First-principles data

L10 AuCu (space group P4/mmm); HSE06; electronic density of states near the Fermi level (within about 0.2 eV): 0.217 states/eV per atom; average vF: 11.69 10⁵ m/s
intermetallic Mg₆Pd₂Al (space group P-3m1); PBEsol; electronic density of states near the Fermi level (within about 0.2 eV): 0.278 states/eV per atom; Hill shear modulus: 24.83 GPa; Young's modulus (Voigt–Reuss–Hill average): 66.01 GPa; C11: 127.1 GPa; C12: 49.27 GPa; C13: 23.12 GPa
intermetallic Ag₅Au (space group Pmmm); GAM; electronic density of states near the Fermi level (within about 0.2 eV): 0.273 states/eV per atom
intermetallic NbAu₂Zn₃ (space group P4/mmm); PBEsol; electronic density of states near the Fermi level (within about 0.2 eV): 0.390 states/eV per atom; polarization-averaged intraband plasma energy: 6.130 eV; intraband plasma frequency ωp (E ∥ ab): 6.295 eV; free-carrier plasma energy in the c direction: 5.788 eV; ⟨ρλ⟩ (orientational average): 10.22 10⁻¹⁶ Ω m²; product of resistivity and electron mean free path in the ab plane: 9.920 10⁻¹⁶ Ω m²
intermetallic PtNiCu₂ (space group P4/mmm); PBEsol; electronic density of states near the Fermi level (within about 0.2 eV): 1.249 states/eV per atom; Hill shear modulus: 69.72 GPa; Young's modulus (Voigt–Reuss–Hill average): 188.6 GPa; C11: 268.7 GPa; C12: 189.6 GPa; C13: 184.7 GPa
La4RuZn (space group Cmmm); PBEsol; electronic density of states near the Fermi level (within about 0.2 eV): 1.434 states/eV per atom; polarization-averaged intraband plasma energy: 2.639 eV; ⟨ρλ⟩ (orientational average): 17.86 10⁻¹⁶ Ω m²
intermetallic Ti₂TaMo₂ (space group R-3m); LDA; electronic density of states near the Fermi level (within about 0.2 eV): 1.174 states/eV per atom
TaNbSi2C4 (space group P3m1), -1.5% biaxial strain in the (10-10) plane; PBEsol; electronic density of states near the Fermi level (within about 0.2 eV): 0.350 states/eV per atom; total energy per atom referenced to zero strain: 7.425 meV atom⁻¹; average in-plane stress (tensile positive): -6.716 GPa
Ta₄C₃Si (space group Pmm2); HSE06; electronic density of states near the Fermi level (within about 0.2 eV): 0.182 states/eV per atom; Hill shear modulus: 100.3 GPa; Young's modulus (Voigt–Reuss–Hill average): 266.0 GPa; Poisson's ratio (Voigt–Reuss–Hill average): 0.326; aggregate compressional wave velocity VP: 5.528 km/s; aggregate shear-wave velocity VS: 2.808 km/s
intermetallic Mg₂Cu₂Al (space group Immm); PBEsol; electronic density of states near the Fermi level (within about 0.2 eV): 0.314 states/eV per atom; Hill shear modulus: 42.29 GPa; Young's modulus (Voigt–Reuss–Hill average): 107.5 GPa; polarization-averaged intraband plasma energy: 6.861 eV; ⟨ρλ⟩ (orientational average): 10.40 10⁻¹⁶ Ω m²; Poisson's ratio (Voigt–Reuss–Hill average): 0.271
intermetallic YGa (space group Cmcm); PBEsol; electronic density of states near the Fermi level (within about 0.2 eV): 0.867 states/eV per atom
MoVIr2 (space group P4/mmm); optB86b-vdW; electronic density of states near the Fermi level (within about 0.2 eV): 0.918 states/eV per atom; average vF: 4.441 10⁵ m/s
SrLuZn2Si2 (space group P-3m1); PBEsol+SOC; electronic density of states near the Fermi level (within about 0.2 eV): 0.481 states/eV per atom
GaGe2Bi (space group I-42d); r2SCAN+SOC; electronic density of states near the Fermi level (within about 0.2 eV): 0.071 states/eV per atom
nickel bismuth telluride (NiBiTe) (space group Pmn2₁); BEEF-vdW; electronic density of states near the Fermi level (within about 0.2 eV): 0.646 states/eV per atom
W4Cu (space group I4/mmm); PBEsol; electronic density of states near the Fermi level (within about 0.2 eV): 0.883 states/eV per atom; Hill shear modulus: 111.0 GPa; Young's modulus (Voigt–Reuss–Hill average): 294.8 GPa; C11: 400.1 GPa; C12: 245.2 GPa; C13: 208.2 GPa